DFT results

Crystal, Case, Method, Remark, Result
"SiO2(101) (α-cristobalite, 4.9 single silanols/nm²)", "reaction Ga-O-H* + Zr(NMe2)4 → Ga-O-Zr(NMe2)3* + HNMe2 (next cycle's ligand exchange; following O-H* + GaMe3 → O-GaMe2* + CH4 and then O-GaMe2* + H2O → O-GaMe(OH)* + CH4 and then O-GaMe(OH)* + H2O → O-Ga(OH)2* + CH4; the grafted Ga is bonded to one O and one OH of the surface), 1.63 nm² cell", r²SCAN+rVV10, other bonds change too; the starting surface has a lower form, H-N distance at the transition state (a bond that the reaction forms) 1.52 Å; Zr-O distance at the transition state (a bond that the reaction forms) 2.16 Å; O-H distance at the transition state (a bond that the reaction breaks) 1.09 Å; Zr-N distance at the transition state (a bond that the reaction breaks) 2.20 Å; lower bound on the transition state's imaginary frequency 580 cm-1
unpassivated Au(111) surface, "reaction NH3 → NH2* + H* (dissociative adsorption), 1.16 nm² cell", r²SCAN+rVV10, -, H-N distance at the transition state (a bond that the reaction breaks) 1.97 Å; lower bound on the transition state's imaginary frequency 473 cm-1